First-principles data

Formula  Case  Functional  Remark  Result
(0001) surface of α-quartz (SiO₂) with 9.7 geminal silanol groups per nm²  N atom (in C6H20AlN3; bonded to H, 2 C and Al; donating an H bond to O; N-C 1.48 Å, N-Al 1.99 Å) of reacted Al(NMe2)3 (turned into C6H20AlN3 (with H2 from the slab, on O)), 0.70 nm⁻² coverage  PBEsol ΔSCF on r2SCAN+rVV10 geometries  its lab check passed, but had no case like this; other products may be lower  core-level N 1s binding energy (from the vacuum level of the adsorbate-free surface, calibrated to one measured line) 406.50 eV
bare W(110)  N atom (bonded to C and N, and to 2 W of the surface) of intact adsorbed benzotriazole, coverage 0.88 per nm²  RPBE ΔSCF on r2SCAN+rVV10 geometries  its lab check passed, but had no case like this  core-level N 1s binding energy (from the Fermi level, calibrated to one measured line) 399.60 eV
F–Si(111) (one Si–F bond per top-layer atom)  N atom (bonded to 2 C, and to Si of the surface) of intact adsorbed pyridine, 0.87 nm⁻² coverage  PBEsol ΔSCF on r2SCAN+rVV10 geometries  an idealized termination  core-level N 1s binding energy (from the vacuum level of the adsorbate-free surface, calibrated to one measured line) 406.99 eV
bare monoclinic HfO2(-111)  N atom (in C8H24N4Ta; bonded to 2 C and Ta; N-C 1.45 to 1.46 Å, N-Ta 2.02 Å) of the adsorbed product of the step Ta(NMe2)5 → Ta(NMe2)4* + NMe2*, coverage 0.76 per nm²  r2SCAN ΔSCF on r2SCAN+rVV10 geometries  its lab check passed, but had no case like this; the product may have lower forms  core-level N 1s binding energy (from the vacuum level of the adsorbate-free surface, calibrated to one measured line) 403.27 eV
AlN(10-10), with one NH2 on each top Al and one H on each top N  surface N atom (bonded to 2 H and Al, and to Al of the adsorbate; donating 2 H bonds to N; level with the adsorbate-free surface's top heavy atom) beside the adsorbed product of the step N-AlEt2* + N2H4 → N-AlEt(NHNH2)* + C2H6 (earlier: AlEt3 monomer binds at N-H and loses Et as C2H6), coverage 1.08 per nm²  r2SCAN ΔSCF on r2SCAN+rVV10 geometries  its lab check passed, but had no case like this; the product may have lower forms  core-level N 1s binding energy (from the vacuum level of the adsorbate-free surface, calibrated to one measured line) 402.70 eV; core-level N 1s binding-energy shift (relative to the substrate's own line) 1.83 eV; initial-state part of the N 1s shift (relative to the substrate's own line) 0.79 eV; final-state (screening) part of the N 1s shift (relative to the substrate's own line) 1.04 eV
TiN(001)/m-HfO₂(010)/TiN(001) (+7.5 O/nm²)  N atom (bonded to 6 Ti at 2.09 to 2.24 Å; 2.9 Å from the defect's centre; 4.4 Å into the electrode from the electrode's other outer plane) at O on N's site (4.4 Å into the electrode from the electrode's outer plane) in a stack  r2SCAN ΔSCF  atoms' shifts narrowly missed their lab check; one small model of the interface  core-level N 1s binding energy (from the Fermi level, calibrated to one measured line) 396.93 eV; core-level N 1s binding-energy shift (relative to the mean line inside the electrode without the defect) -0.13 eV
pristine am-InGaZnO₄ surface  N atom (in C4H12HfN2; bonded to 2 C and Hf, and to Zn of the surface) of the adsorbed product of the step Hf(NMe2)3* → Hf(NMe2)2* + NMe2* (earlier: Hf(NMe2)4 dissociates at its bond to NMe2), 0.86 nm⁻² coverage  PBEsol ΔSCF on r2SCAN+rVV10 geometries  its lab check passed, but had no case like this; one small patch, and a learned potential made the glass; the product may have lower forms  core-level N 1s binding energy (from the vacuum level of the adsorbate-free surface, calibrated to one measured line) 404.18 eV
bare Cu(111) slab  N atom (bonded to 2 C and Si) of intact adsorbed SiH2(NEt2)2, 0.67 nm⁻² coverage  r2SCAN ΔSCF on r2SCAN+rVV10 geometries  its lab check passed, but had no case like this  core-level N 1s binding energy (from the Fermi level, calibrated to one measured line) 398.30 eV